Hf2Rh2SnTe in P-4m2 by r²SCAN => volume per atom 20.6 Å3/atom
tetragonal TcSr2LiO6 in #87 by r²SCAN => net spin moment 0.00 Bohr magnetons per atom
h-BN-type zinc(II) oxide by HSEsol => formation energy per atom -1.54 eV atom⁻¹ [expt.: ZnO (wurtzite, P63mc): formation enthalpy -350 kJ/mol, or -1.81 eV/atom (300 K)]
trigonal Si3AsH6 in #147 by r²SCAN => volume per atom 24.8 Å3/atom
cubic In31TiP32 in #215 by r2SCAN+rVV10 => formation energy per atom -0.35 eV atom⁻¹
trigonal As2Te in #164 by r2SCAN+rVV10 => net spin moment 0.00 Bohr magnetons per atom
Rb2CaHfO4 in P2/c by an estimate of Ce³⁺'s light (r2SCAN+U ΔSCF and a learned potential's force constants) => predicted Stokes shift ΔS of the Ce³⁺ activator 0.33 eV, estimated bandwidth of each component of the Ce³⁺ emission doublet at 300 K 243 meV
monoclinic Sc6SbSe3 in #11 by r²SCAN => elongation of the crystal's equilibrium form 1.03, flatness of the Wulff construction 1.06, surface area fraction of the dominant form on the equilibrium crystal shape 19 %, Wulff-shape surface energy Σγ_hkl A_hkl/ΣA_hkl 0.85 J/m2, formation energy ΔE_f for a 5 nm crystallite -1.124 eV atom⁻¹, particle sphericity from the Wulff construction 0.93
cubic Ti4Zn3CaO12 in #204 by evGW0 => theoretical band gap 4.35 eV
trigonal ReMnAsO7 in #147 by r2SCAN+U+rVV10 => net spin moment 0.00 Bohr magnetons per atom
monoclinic Co4Ca7Na5N12 in #6 by r²SCAN => formation energy per atom -0.53 eV atom⁻¹
Mg2P2Se6 in R-3 by HSEsol => net spin moment 0.00 Bohr magnetons per atom
hexagonal Hf4Au3Na5O12 in #189 by r²SCAN => formation energy per atom -2.48 eV atom⁻¹
tetragonal Zn7HgMg24O32 in #123 by HSE => theoretical band gap 3.74 eV
10H-carborundum in #156 by r2SCAN+rVV10 => shear modulus 201 GPa, Young's modulus (Y) 467 GPa [expt.: SiC (hexagonal (α), P63mc): shear modulus 168.3 GPa (293 K); SiC (mixed 4H and 6H, P63mc): Young's modulus 435 GPa (ceramic, 1.5 wt% C added, about 0.6 wt% O in powder)]
LaZrAs in P4/nmm, (001) surface by r²SCAN => work function φ 2.59 eV